First-principles data

According to r2SCAN, wolframite-type magnesium molybdate (space group P2/c) has a density of 4.70 g cm⁻³, an energy relative to competing phases of -41 meV atom⁻¹ and a cohesive energy of 5.59 eV atom⁻¹.
According to r2SCAN, the cadmium zinc sulfide Cd₂ZnS₃ (space group Imm2) has a V/N of 23.3 Å^3/atom.